Calculated properties

When substitutional F at the O site in low-density amorphous InGaZnO4 (ρ = 4.75 g/cm³) (on O site, pre-defect bond distances to Ga/In/In = 1.82/2.15/2.16 Å) is calculated with DFT-HSE06 (remark: a learned potential made the glass; not checked against measurements; one site in one model; includes a lasting rearrangement of the glass), the (+1/-1) defect level below the bottom of the conduction band is -0.01 eV.